Formula; Symmetry; Functional; Remark; Net magnetic moment [μB/atom]
CaV₅O₇; P2₁, No. 4; r2SCAN+U; -; 0.0
YAuPb; F4̄3m, No. 216; DFT-r2SCAN; -; 0.0
CsLiHgTe₂; I4̄m2, No. 119; r2SCAN+rVV10; -; 0.0
Mg2(BO3)F; Pnma; DFT-r2SCAN; -; 0.0
Ho₂TeSe₂; Fddd, No. 70; DFT-HSE06; 4f moments left out; 0.0
BaBiBS4; C2/m; DFT-r2SCAN; -; 0.0
TeSe₅; C2, No. 5; DFT-r2SCAN; -; 0.0
Sc2SbTe; R-3m; DFT-r2SCAN; -; 0.0
chernovite (YAsO₄); -; r2SCAN+rVV10; -; 0.0
Na₅Mn₃Sb₂O₁₀; P1, No. 1; r2SCAN+U; the magnetic order is undecided; 0.2
K₂AgAu; Amm2, No. 38; DFT-r2SCAN; -; 0.0
SrNi₂Al₅; Immm, No. 71; DFT-r2SCAN; -; 0.0